DFT (PBEsol) gives AuBiF$_6$ [Fm$\bar{3}$m] a DOS near E$_F$ (about ±0.2 eV) of 0.435 states/eV per atom.
DFT (r2SCAN) predicts that AlGa$_5$N$_3$As$_3$ [P3m1] has a DOS near E$_F$ (about ±0.4 eV) of 0.094 states/eV per atom.
MACE-MPA-0 (machine-learned potential) gives Hg$_3$CdZnS$_2$Te$_3$ [Pm] a volume of 31.3 Å³ per atom.
DFT (PBEsol) predicts that Ni$_3$VSe$_4$ [P$\bar{4}$2m] (+2% equibiaxial strain in (001)) has a DOS near E$_F$ (about ±0.2 eV) of 1.032 states/eV per atom, an energy difference ΔE with respect to the unstrained lattice of 3.756 meV per atom and an average in-plane normal stress (+ tensile, − compressive) of 1.571 GPa.